First-principles data

PbGe2C in P3m1 (-1% biaxial strain in the (0001) plane) was studied in rev-vdW-DF2 (remark: doubtful), where its energy relative to the unstrained cell equals 2.414 meV/atom.

Within MACE-MPA-0+D3(BJ) (machine-learned potential), MgZn6O7 in C2/m (-1.2% uniaxial strain along [010]) is found to have an energy relative to the unstrained cell of 0.973 meV/atom and a uniaxial stress, positive in tension of -2.650 GPa.